With GGA-PBEsol, we obtain for scandium-doped wurtzite GaN (58.3% of cation sites) (zero stress, one Sc28Ga20N48 special quasirandom structure (SQS)) (remark: the same calculation in HSE06 missed its lab check) a calculated band gap (counting any defect levels) of 2.2 eV.
With HSE06 on r2SCAN+rVV10 geometries, we obtain for Pca21-phase HfO2 with Si on 6.25% of cation sites, the Si dopants taking adjacent cation planes normal to the polar phase's c axis in succession (zero stress, Hf30Si2O64 supercell, homogeneous switching via Pbcm with O atoms crossing the cation planes) a calculated band gap (at the transition state) of 5.7 eV.
Calculations on polar orthorhombic (Pca21) HfO2 with Mg on 3.12% of the cation sites and compensating vacancies on 1.56% of the O sites (clamped to the polar phase's (111) plane at -2% biaxial strain, in its own lowest orientation, one quasi-random Hf31MgO63 cell) with HSE06 on r2SCAN+rVV10 geometries (remark: not checked against measurements) yield a calculated band gap (counting any defect levels) of 5.4 eV.
With HSE06 on r2SCAN+rVV10 geometries, we obtain for lanthanum-doped wurtzite AlN (8.33% of cation sites) ((0001)-oriented film at -2% epitaxial strain, biaxial, one Al44La4N48 special quasirandom structure, uniform switching through the hexagonal layered (h-BN-type) phase) a calculated band gap (at the transition state) of 3.6 eV.
With HSE06 on r2SCAN+rVV10 geometries, we obtain for polar Pca2₁ ZrO2 with cation-site fractions of 6.25% Sc and 6.25% Nb (no applied stress, Zr28Sc2Nb2O64 quasirandom supercell (one configuration), homogeneous reversal via polar-spacer layer interchange) (remark: another path to the same state is lower) a calculated band gap (at the transition state) of 5.2 eV.
Calculations on polar orthorhombic (Pca21) ZrO2 with Si on 6.25% of the cation sites (σ = 0, Zr30Si2O64 SQS (one configuration), homogeneous P reversal through Pbcm, O anions traversing the metal planes) with HSE06 on r2SCAN+rVV10 geometries yield a calculated band gap (at the transition state) of 5.4 eV.
Calculations on polar orthorhombic (Pca21) Hf0.5Zr0.5O2 with Si on 6.25% of the cation sites (-1% biaxial strain relative to the polar phase's (111) plane, lowest-energy orientation for this phase, one Hf15Zr15Si2O64 SQS cell) with HSE06 on r2SCAN+rVV10 geometries (remark: not checked against measurements) yield a calculated band gap (counting any defect levels) of 5.7 eV.
With GGA-PBEsol, we obtain for polar orthorhombic (Pca21) HfO2 with Al on 6.25% of the cation sites and compensating vacancies on 1.56% of the O sites (-3% biaxial strain relative to the polar phase's (001) plane, lowest-energy orientation for this phase, one Hf30Al2O63 SQS cell) (remark: not checked against measurements) a calculated band gap (counting any defect levels) of 3.7 eV.
Calculations on B1-phase GaN with Ca occupying 25% and Zr occupying 25% of cation sites (zero stress, one Ga24Ca12Zr12N48 special quasirandom structure (SQS)) with r2SCAN+rVV10 (remark: the same calculation in HSE06 missed its lab check) yield a calculated band gap (counting any defect levels) of 2.0 eV.
With GGA-PBEsol, we obtain for antipolar orthorhombic (Pbca) ZrO2 with Y on 12.5% of the cation sites and Nb on 12.5% of the cation sites (stress-free, one quasi-random Zr24Y4Nb4O64 cell) (remark: not checked against measurements) a calculated band gap (counting any defect levels) of 3.0 eV.
With DD-PBE0 on r2SCAN+rVV10 geometries, we obtain for rutile TiO2 with 1 Hf for Ti in 8 formula units ((110) film clamped to the lattice of IrO2, space group Imm2) (remark: not checked against measurements; functionals give different space groups; for one orientation of the dopants) a calculated band gap of 3.3 eV.
With r2SCAN+rVV10, we obtain for a (001) superlattice of rutile TiO2 and SiO2 (7 and 1 cation planes in turn, stress-free, space group C2/m) (remark: not checked against measurements) a calculated band gap of 2.1 eV.
With HSE, we obtain for monoclinic (P21/c) HfO2 with Sn on 3.12% of the cation sites and uncompensated vacancies on 1.56% of the O sites (stress-free, one quasi-random Hf31SnO63 cell) (remark: not checked against measurements) a calculated band gap (counting any defect levels) of 3.6 eV.
With HSE06 on r2SCAN+rVV10 geometries, we obtain for sub-stoichiometric tetragonal ZrO2 (P42/nmc) with 1.56% uncompensated vacancies on O sites (in-plane lattice fixed to that of the (001)-oriented polar phase under 0% biaxial strain, own lowest-energy orientation, Zr32O63 supercell) (remark: not checked against measurements) a calculated band gap (counting any defect levels) of 2.3 eV.
With HSE06 on r2SCAN+rVV10 geometries, we obtain for wurtzite AlN with La on 4.17% of the cation sites (stress-free, one quasi-random Al46La2N48 cell) (remark: this method missed its lab check) a calculated band gap (counting any defect levels) of 4.8 eV.
Calculations on polar orthorhombic (Pca21) HfO2 with Ti on 12.5% of the cation sites (film orientation (111), -2% biaxial strain, Hf28Ti4O64 simulation cell, one quasi-random structure) with HSE06 on r2SCAN+rVV10 geometries (remark: not checked against measurements) yield a calculated band gap (counting any defect levels) of 4.7 eV.
With DD-PBE0 on r2SCAN+rVV10 geometries, we obtain for rutile TiO2 with 1 Er for Ti and 1 interstitial H in 8 formula units (lowest arrangement found, stress-free, space group P1) (remark: not checked against measurements; 4f levels left out) a calculated band gap of 3.6 eV.
With GGA-PBEsol, we obtain for rock-salt Al0.67Sc0.33N doped with 16.7 at.% Ga (cation basis) (zero stress, one Al24Sc16Ga8N48 special quasirandom structure (SQS)) (remark: the same calculation in HSE06 missed its lab check) a calculated band gap (counting any defect levels) of 1.4 eV.
With r2SCAN+rVV10, we obtain for Ti-substituted ZrO2 (monoclinic, P21/c) with a Ti cation fraction of 6.25% (+3% biaxial strain relative to the polar phase's (001) plane, lowest-energy orientation for this phase, one Zr30Ti2O64 SQS cell) (remark: not checked against measurements) a calculated band gap (counting any defect levels) of 3.5 eV.
With LDA, we obtain for iron-doped wurtzite AlN (4.17% of cation sites) (zero stress, one Al46Fe2N48 special quasirandom structure (SQS)) (remark: the same calculation in HSE06 missed its lab check) a calculated band gap (counting any defect levels) of 1.0 eV.
Calculations on gallium-doped wurtzite Al0.83Sc0.17N (8.33% of cation sites) (zero stress, one Al36Sc8Ga4N48 special quasirandom structure (SQS)) with r²SCAN (remark: the same calculation in HSE06 missed its lab check) yield a calculated band gap (counting any defect levels) of 4.3 eV.
Calculations on wurtzite AlN with In on 25% of the cation sites, with the dopants confined to every second basal plane (stress-free, Al36In12N48 cell) with HSE06 on r2SCAN+rVV10 geometries (remark: this method missed its lab check) yield a calculated band gap (counting any defect levels) of 3.3 eV.
Calculations on the (21-30) 180° domain wall in wurtzite SiC (array of kinks spaced 2.5 cells apart on an IDB*, wall moves as the kinks move, +2% equibiaxial strain in the (0001) plane) with r2SCAN+rVV10 (remark: not checked against measurements; small changes of the gap are unreliable) yield a calculated band gap (of a single domain, on the supercell's k-mesh) of 2.8 eV, a calculated band gap (with the walls, on the supercell's k-mesh) of 2.7 eV, a valence band edge relative to a single domain's of 0.11 eV and a conduction band edge relative to a single domain's of 0.06 eV.
Calculations on wurtzite ZnO with 25% Li and 25% Sc on the cation sublattice (zero stress, one Zn24Li12Sc12O48 special quasirandom structure (SQS)) with HSE (remark: this method missed its lab check) yield a calculated band gap (counting any defect levels) of 3.2 eV.
With GGA-PBEsol, we obtain for tetragonal (P42/nmc) HfO2 with Sn on 6.25% of the cation sites (clamped to the polar phase's (001) plane at -2% biaxial strain, in its own lowest orientation, one quasi-random Hf30Sn2O64 cell) (remark: not checked against measurements; the tetragonal cell is distorted, and is tetragonal only on average) a calculated band gap (counting any defect levels) of 4.2 eV.
Calculations on Pca2_1 Hf0.5Zr0.5O2:Ca with 3.12% Ca on the cation sublattice and 1.56% compensating plus 1.56% uncompensated V_O on the O sublattice (zero stress, one Zr16Hf15CaO62 special quasirandom structure (SQS)) with GGA-PBEsol (remark: not checked against measurements) yield a calculated band gap (counting any defect levels) of 1.3 eV.
With HSE06 on r2SCAN+rVV10 geometries, we obtain for wurtzite GaN with 16.7% Mg and 16.7% Si on the cation sublattice (film orientation (0001), -2% biaxial strain, Ga32Mg8Si8N48 simulation cell, one quasi-random structure) (remark: this method missed its lab check) a calculated band gap (counting any defect levels) of 3.1 eV.
With HSE06 on r2SCAN+rVV10 geometries, we obtain for gadolinium-doped wurtzite GaN (16.7% of cation sites) ((0001)-oriented film at -1% epitaxial strain, biaxial, one Ga40Gd8N48 special quasirandom structure, uniform switching through the hexagonal layered (h-BN-type) phase) (remark: 4f levels left out) a calculated band gap (at the transition state) of 2.8 eV.
With LDA, we obtain for Ti-substituted Hf0.5Zr0.5O2 (monoclinic, P21/c) with a Ti cation fraction of 6.25% (-1% biaxial strain relative to the polar phase's (111) plane, lowest-energy orientation for this phase, one Hf15Zr15Ti2O64 SQS cell) (remark: not checked against measurements; the monoclinic phase is strongly distorted) a calculated band gap (counting any defect levels) of 3.3 eV.
With GGA-PBEsol, we obtain for Sm-doped monoclinic ZrO2 (P21/c) with Sm on 6.25% of cation sites and charge-compensating vacancies on 1.56% of O sites (zero stress, one Zr30Sm2O63 special quasirandom structure (SQS)) (remark: not checked against measurements; 4f levels left out) a calculated band gap (counting any defect levels) of 3.6 eV.
Calculations on wurtzite GaN with Zn on 8.33% of the cation sites and Hf on 8.33% of the cation sites ((0001) film at 0% biaxial strain, one quasi-random Ga40Zn4Hf4N48 cell) with HSE06 on r2SCAN+rVV10 geometries (remark: this method missed its lab check) yield a calculated band gap (counting any defect levels) of 2.9 eV.
With r2SCAN+rVV10, we obtain for rutile TiO2 with 1 Zr for Ti in 16 formula units (stress-free, space group Fmmm) (remark: not checked against measurements; its symmetry isn't settled) a calculated band gap of 2.2 eV.